Calculated properties

At the DFT-PBEsol level, trigonal Hf₂WSiO₈ (space group P3m1, No. 156) (at 2 GPa) shows a density of states within about 0.4 eV of the Fermi level of 0.369 states/eV per atom.